With DFT-HSE06, we obtain for a Ge atom occupying a Si lattice site (Ge_Si) in YAu₂Si₂ in I4/mmm (1 in 10) a density of states within about 0.4 eV of the Fermi level of 0.203 states/eV per atom.
Calculations on GeSi₄C₄Sn in Cm with DFT-r2SCAN yield a density of states within about 0.4 eV of the Fermi level of 0.095 states/eV per atom.
Calculations on Ba₂Sr₈Mg in C2/m with HSE12s yield a density of states within about 0.4 eV of the Fermi level of 1.259 states/eV per atom.
With BEEF-vdW, we obtain for Zr₄ZnN₃ in P6₃/mmc a density of states within about 0.4 eV of the Fermi level of 0.432 states/eV per atom.
Calculations on a Cd atom occupying a Pd lattice site (Cd_Pd) in ScPd₂Cu in P4/mmm (1 in 16) with DFT (LDA) yield a density of states within about 0.4 eV of the Fermi level of 0.527 states/eV per atom.
Calculations on a C atom occupying a N lattice site (C_N) (site 1 of 3) in ZrNb₅N₆ in P6̄m2 (1 in 24) with DFT-r2SCAN yield a density of states within about 0.4 eV of the Fermi level of 0.241 states/eV per atom.
With r2SCAN-L, we obtain for a neutral O interstitial in Sc2BiO in P4/nmm (32-atom cell) a density of states within about 0.4 eV of the Fermi level of 0.409 states/eV per atom.
With DFT-PBEsol, we obtain for a Sn atom occupying an Ir lattice site (Sn_Ir) in YIrAsO in P4/nmm (1 in 8) a density of states within about 0.4 eV of the Fermi level of 0.278 states/eV per atom.
With DFT-PBEsol, we obtain for MgFe3C in R-3m a density of states within about 0.4 eV of the Fermi level of 0.845 states/eV per atom, a spin polarisation near the Fermi level of -50.43 % and a largest spin moment on one atom of 1.380 μB.
Calculations on Ti₄AuZnC₂ in P6̄m2 with BEEF-vdW yield a density of states within about 0.4 eV of the Fermi level of 0.738 states/eV per atom.
With HISS, we obtain for a neutral Cu-on-Au antisite defect (Cu_Au) (next to 3 Bi, 2 Cu and 3 Sn) in Au₂Cu₂Sn₃Bi in P3m1 (32-atom cell) a density of states within about 0.4 eV of the Fermi level of 0.355 states/eV per atom.
With HISS, we obtain for a neutral Al vacancy (V_Al) in MnAu₂Al in P6₃/mmc (32-atom cell) a density of states within about 0.4 eV of the Fermi level of 0.231 states/eV per atom, a spin polarisation near the Fermi level of -1.84 %, a net spin moment of the cell of 36.6 μB and a largest spin moment on one atom of 4.643 μB.
With HISS, we obtain for a neutral C interstitial in RuCoAl2 in Pmm2 (24-atom cell) a density of states within about 0.4 eV of the Fermi level of 0.204 states/eV per atom.
Calculations on a neutral Hf vacancy (V_Hf) (site 3 of 3) in Hf₅Ru₆Sn in Immm (24-atom cell) with BEEF-vdW yield a density of states within about 0.4 eV of the Fermi level of 0.525 states/eV per atom.
With WC, we obtain for Hf₂MoSi₂ in P4/mbm a density of states within about 0.4 eV of the Fermi level of 0.366 states/eV per atom.
Calculations on a Te atom occupying a S lattice site (Te_S) in 2H-TaS₂ in P6₃/mmc (1 in 16) with optB88-vdW (remark: doubtful: the cells may differ in a second way, such as a distortion that only some of them made, so their differences needn't come from the stated change) yield a density of states within about 0.4 eV of the Fermi level of 0.636 states/eV per atom.